| Compound | Theory | Remark | Activation barrier with respect to the separately adsorbed reactants [eV] |
|---|---|---|---|
| reaction Mo(CH2CHCH2)Cp(CO)2* + O* → Mo(CH2CHCH2)(CO)2* + cyclo[CH(O)CHCHCHCH]* on Mo(321) | optB88-vdW//rev-vdW-DF2 | the same calculation in rev-vdW-DF2 missed its lab check; the barrier may be far too high, as the path may not begin at the reactant's lowest pose; only an estimate, as no saddle converged | 3.95 |